We ran BLYP on tetragonal Sr-Ca compound Sr8Ca [I4/mmm, #139] and found that its formation energy per atom is 0.00 eV/atom. We ran LDA on monoclinic RbNa4I5 (rubidium sodium iodide) [C2/m, #12] (remark: doubtful: it includes the strain energy of another functional's geometry) and found that its formation energy per atom is -1.65 eV/atom. We ran rVV10 on a sheet of Mo3VSe7Te [Cm] (1 layer) and found that its formation energy per atom is -0.43 eV/atom. We ran HSE on tetragonal Mg-Zr-Ti compound MgZr3Ti2 [P4/mmm, #123] (remark: doubtful: it includes the strain energy of another functional's geometry) and found that its formation energy per atom is 0.05 eV/atom. When orthorhombic Cu-Au-In-Sn compound Cu2Au2In5Sn3 [Fmm2, #42] is calculated with HSE, the formation energy per atom is -0.12 eV/atom. When tetragonal Fe-Co-Ni compound Fe3Co2Ni [P4mm, #99] is calculated with PET-OMat-S (machine-learned potential), the formation energy per atom is 0.03 eV/atom. We ran SOGGA on cubic Y2O3 and found that its formation energy per atom is -3.62 eV/atom. As measured, Y2O3 (Ia-3) has a formation enthalpy of -1905 kJ/mol (cubic, 298 K). When tetragonal MgCdSe2 (magnesium cadmium selenide) [I-42d, #122] is calculated with HSE, the formation energy per atom is -1.09 eV/atom. We ran GGA-PBEsol on tetragonal PtCoNiCuRu4 [I4mm, #107] and found that its formation energy per atom is 0.21 eV/atom. We ran HSE on cubic Ru-Pd-Ga compound RuPdGa2 [Fm-3m, #225] (remark: doubtful: it includes the strain energy of another functional's geometry) and found that its formation energy per atom is -0.60 eV/atom. When rhombohedral Mg3Zn4Se7 (magnesium zinc selenide) [R3m, #160] is calculated with PET-OMat-S (machine-learned potential), the formation energy per atom is -0.93 eV/atom. When orthorhombic Mg2CdS2Se [Cmc2_1, #36] is calculated with PET-MAD-S 1.6 (machine-learned potential), the formation energy per atom is -1.35 eV/atom. We ran vdW-DF-cx on orthorhombic Cs2LiAgBr2Cl2 [Pmm2, #25] (remark: doubtful: it includes the strain energy of another functional's geometry) and found that its formation energy per atom is -1.76 eV/atom. We ran GGA-PBEsol on Y2Pt6Al [C2/m] and found that its formation energy per atom is -1.05 eV/atom. When HfZrGa2 [I-4m2] is calculated with r2SCAN+rVV10, the formation energy per atom is -0.68 eV/atom. We ran TPSS on rhombohedral In5Al2P5Sb2 [R3m, #160] (remark: doubtful: it includes the strain energy of another functional's geometry) and found that its formation energy per atom is -0.18 eV/atom. We ran HSE on Pt2NiCu3 [I41/amd] (remark: doubtful: it includes the strain energy of another functional's geometry) and found that its formation energy per atom is -0.08 eV/atom. We ran LDA on orthorhombic Fe5As (iron arsenide) [Cmmm, #65] (remark: doubtful: it includes the strain energy of another functional's geometry) and found that its formation energy per atom is 0.01 eV/atom. When Ge5Si4C [R3m] is calculated with LDA (remark: doubtful: it includes the strain energy of another functional's geometry), the formation energy per atom is 0.28 eV/atom. When monoclinic Ag3Zn2F8 (silver zinc fluoride) [C2/m, #12] is calculated with HSE (remark: doubtful: it includes the strain energy of another functional's geometry), the formation energy per atom is -1.61 eV/atom. When tetragonal Mn-Zn-Ga compound Mn5ZnGa4 [P4/mmm, #123] is calculated with HSE (remark: doubtful: it includes the strain energy of another functional's geometry), the formation energy per atom is -0.01 eV/atom. When orthorhombic HfTa2Co4Ge2Si2 [Immm, #71] is calculated with HSE (remark: doubtful: it includes the strain energy of another functional's geometry), the formation energy per atom is -0.42 eV/atom. When monoclinic Zr-Nb-V-Ir compound ZrNb2V3Ir2 [C2, #5] is calculated with AM05 (remark: doubtful: it includes the strain energy of another functional's geometry), the formation energy per atom is -0.39 eV/atom. When orthorhombic NbVO5 (niobium vanadium oxide) [Pnma, #62] is calculated with r2SCAN+rVV10, the formation energy per atom is -2.72 eV/atom. When a 2D form of monoclinic Ti2Sn3S6Se4 [C2/m, #12] (1-layer) is calculated with LDA (remark: doubtful: it includes the strain energy of another functional's geometry), the formation energy per atom is -0.67 eV/atom. We ran r2SCAN+SOC on monoclinic NbPtGe (niobium platinum germanide) [P2_1/m, #11] (remark: doubtful: it includes the strain energy of another functional's geometry) and found that its formation energy per atom is -0.55 eV/atom. When monoclinic Pd8Au2Te (palladium gold telluride) [C2/m, #12] is calculated with r2SCAN+SOC (remark: doubtful: it includes the strain energy of another functional's geometry), the formation energy per atom is -0.15 eV/atom. We ran GGA-PBEsol on orthorhombic Hf2TaWSi2 (hafnium tantalum tungsten silicide) [Pmn2_1, #31] and found that its formation energy per atom is -0.74 eV/atom. We ran BEEF-vdW on tetragonal Au-Sn compound AuSn4 [I4_1/a, #88] (remark: doubtful: it includes the strain energy of another functional's geometry) and found that its formation energy per atom is 0.01 eV/atom. When AuSn4 (phase not stated) is measured, the formation enthalpy is -9.25 kcal/mol (298.15 K). We ran TPSS on monoclinic Hf3SnO8 (hafnium tin oxide) [P2, #3] (remark: doubtful: it includes the strain energy of another functional's geometry) and found that its formation energy per atom is -3.10 eV/atom. When monoclinic Nb4Pd4Si3Ge [Pm, #6] is calculated with r²SCAN, the formation energy per atom is -0.67 eV/atom. When a 2D form of monoclinic NbFeS5 (niobium iron sulfide) [P2_1/m, #11] (1-layer) is calculated with HSE (remark: doubtful: it includes the strain energy of another functional's geometry), the formation energy per atom is -0.62 eV/atom.